First-principles data

PBEsol predicts that Zr at the Σ3 (111)[1-10] symmetric tilt grain boundary of bcc Mo (A = 0.69 nm² per solute) (remark: the same calculation in r2SCAN missed its lab check) has a solute segregation energy to the lowest-energy site from a substitutional site in bulk Mo (negative if bound) of -0.50 eV.